Computed values

beta-Ge3N4 (P63/m) by r2SCAN meta-GGA → highest polar longitudinal frequency 931 cm-1
BiHfSbO6 (P-31c) by r2SCAN meta-GGA → highest polar longitudinal frequency 674 cm-1
SrHfF6 (P2_1/c) by r2SCAN meta-GGA → highest polar longitudinal frequency 609 cm-1
Mg2FeF6 (P4_2/mnm) by r²SCAN+U and HSE06 → highest polar longitudinal frequency 600 cm-1
Sr2SiTe2S2 (P2_1/m) by r²SCAN and r²SCAN+rVV10 → highest polar longitudinal frequency 518 cm-1
CuSnIrS4 (Imma) by r2SCAN meta-GGA → highest polar longitudinal frequency 389 cm-1
Ca2Pt3O8 (R-3m) by r2SCAN meta-GGA → highest polar longitudinal frequency 661 cm-1
WMo3Te4Se4 (P3m1) by r²SCAN and r²SCAN+rVV10 → highest polar longitudinal frequency 343 cm-1
Ba2ZnIrO6 (Fm-3m) by r²SCAN and HSE06 → highest polar longitudinal frequency 690 cm-1
MoOCl3 (P2_1/c) by r²SCAN+U+rVV10 and HSE06 → highest polar longitudinal frequency 1058 cm-1
Sr5Al2As6 (Pbam) by r²SCAN and r²SCAN+rVV10 → highest polar longitudinal frequency 340 cm-1
WTe2 (R3m) by r²SCAN and r²SCAN+rVV10 → highest polar longitudinal frequency 246 cm-1